Compound; Space group; Case; Theory; E_vac − E_CBM [eV]
CdZnS2; -; (11-20) film, about 8 Å thick (on the ordered crystal's own axes); HSE06@PBE; 3.7
TlRbTe(010); #62; film thickness 10.2 Å; BLYP+D3(BJ); 1.9